Computed values

With HSE06 hybrid DFT, we obtain for Cu3AsSe4 in Pmn2_1 a theoretical least direct gap of 0.15 eV. When Cu3AsSe4 (I-42m) is measured, the band gap is 0.88 eV (298 K). With Boltzmann equation in the hybrid HSE06, with Se's mass set to 32.1, we obtain for Y2O2Se in P-3m1 (temperature: 300, mass of: Se, mass: 32.1) a share of the lattice thermal conductivity that is tunnelling between modes at 300 K by the Boltzmann equation in HSE06, with one element's mass changed of 0.99 %, a share of the heat-carrying phonons' scattering that is by four-phonon collisions at 300 K by the Boltzmann equation in HSE06, with one element's mass changed of 3.2 %, a free path beyond which half of the heat is carried at 300 K by the Boltzmann equation in HSE06, with one element's mass changed of 48.5 nm, a lattice thermal conductivity along a at 300 K by the Boltzmann equation in HSE06, with one element's mass changed of 14.76 W/(m K), a lattice thermal conductivity along b at 300 K by the Boltzmann equation in HSE06, with one element's mass changed of 14.76 W/(m K) and a lattice thermal conductivity along c at 300 K by the Boltzmann equation in HSE06, with one element's mass changed of 10.85 W/(m K). Calculations on ZrTi2 in P6/mmm with r2SCAN meta-GGA yield a density of 5.27 g/cm³, an energy above competing phases of 32 meV/atom, a cohesive energy of 4.97 eV/atom and a states at Fermi level of 0.80 per eV per atom. Calculations on Li2MnGeO4 in Pmn2_1 with r²SCAN+U yield a magnetic moment of 0.0 μB per atom. With HSE06 hybrid DFT, we obtain for BeP2 in C2/c a theoretical least direct gap of 1.64 eV. With r2SCAN meta-GGA, we obtain for the (021) Pt6B surface in C2/c a surface energy of 1.7 J/m². Calculations on the (013) Fe2CuGe2 surface in Pmma with r2SCAN meta-GGA yield a work function of 4.6 eV. With Meep, on r²SCAN+U with the gap of HSE06, we obtain for Mn2TiO4 in P4_322 a wire-grid extinction ratio at 365 nm of 4.0 dB and a wire-grid transmittance at 365 nm of 88 %. With r2SCAN meta-GGA, we obtain for La2Dy3Pt4 in P2_1/c a formation energy of -1.3 eV per atom. Calculations on Ca8Fe5Al3O20 in P1 with r²SCAN+U yield a density of 3.89 g/cm³ and an energy above competing phases of 13 meV/atom. Calculations on MoTcB in Cmcm with r2SCAN meta-GGA yield a bulk modulus of 318 GPa. Calculations on the (01-1) Bi6OsO12 surface in P-1 with r2SCAN meta-GGA yield a surface energy of 0.3 J/m². Calculations on the (112) Ba2BiO4 surface in I4/mmm with r2SCAN meta-GGA yield a surface energy of 0.5 J/m². Calculations on Sr2O(CN2) in Ibam with rev-vdW-DF2 yield a density of 3.94 g/cm³ and an energy above competing phases of 59 meV/atom. Calculations on SrLaMgTaO6 in Pc (temperature: 300, mass of: Sr, mass: 138.9) with Boltzmann equation in r²SCAN, with Sr's mass set to 138.9 yield a share of the lattice thermal conductivity that is tunnelling between modes at 300 K by the Boltzmann equation in r2SCAN, with one element's mass changed of 13.39 %, a share of the heat-carrying phonons' scattering that is by four-phonon collisions at 300 K by the Boltzmann equation in r2SCAN, with one element's mass changed of 6.4 %, a free path beyond which half of the heat is carried at 300 K by the Boltzmann equation in r2SCAN, with one element's mass changed of 75.2 nm, a lattice thermal conductivity along a at 300 K by the Boltzmann equation in r2SCAN, with one element's mass changed of 3.75 W/(m K), a lattice thermal conductivity along b at 300 K by the Boltzmann equation in r2SCAN, with one element's mass changed of 3.25 W/(m K) and a lattice thermal conductivity along c at 300 K by the Boltzmann equation in r2SCAN, with one element's mass changed of 3.62 W/(m K). Calculations on Ag2GaAlSe2S2 in C2 with r2SCAN meta-GGA yield a bulk modulus of 61 GPa.